First-principles data

* parallel bilayer of MoSi2N4 in AbBcBbA AbBcBbA stacking, at 1 GPa vertical pressure, sites listed from the bottom up, capitals for anions: optB86b-vdW (remark: not checked against measurements) energy (enthalpy) relative to AbBcBbA BcCaCcB stacking 78.89 meV per unit cell, vertical distance between the nearest atomic planes of adjacent layers 3.337 Å